Simulation summary

triclinic Na₃SrB₅O₁₀ in #2 by r²SCAN => field gradient Vzz (Sr) 4.02 ×10²¹ V/m², field gradient's asymmetry (Sr) 0.82, quadrupole coupling size (Sr) 29.6 MHz, highest NQR line (Sr) 4.65 MHz